Computed values

Compound, Symmetry, Method, Result
BiMg2AlO6, C2, r²SCAN, theoretical minimum direct energy gap 2.13 eV
RuP3, P-1, HSE, theoretical minimum direct energy gap 1.75 eV
Bi2SnS5, Pbam, HSE, theoretical minimum direct energy gap 0.72 eV
NbSeSCl2, Cm, HSE, theoretical minimum direct energy gap 2.07 eV
MgGaSiN3, Cc, HSE, theoretical minimum direct energy gap 5.07 eV; density ρ 4.19 g/cm³; formation energy with respect to competing phases 12 meV/atom
Cs2Co2O5, Cmce, r²SCAN, theoretical minimum direct energy gap 1.30 eV
CoPO4, I-4, r²SCAN, theoretical minimum direct energy gap 0.91 eV
ZrICl, C2/m, HSE, theoretical minimum direct energy gap 1.06 eV
LiSrSb, Pnma, HSE, theoretical minimum direct energy gap 1.16 eV
CuAsSe, Cmc21, HSE, theoretical minimum direct energy gap 0.54 eV
Ba2YCuO4, P4/mmm, HSE, theoretical minimum direct energy gap 3.32 eV
K2Zn(CO3)2, R-3m, HSE, theoretical minimum direct energy gap 5.08 eV
KMo2F7, Fm-3m, HSE, theoretical minimum direct energy gap 3.15 eV; density ρ 4.40 g/cm³
Tl4WO5, Aea2, HSE, theoretical minimum direct energy gap 2.47 eV
TlCdF3, I4/mcm, HSE, theoretical minimum direct energy gap 4.86 eV
RbCaAs, Pnma, HSE, theoretical minimum direct energy gap 2.27 eV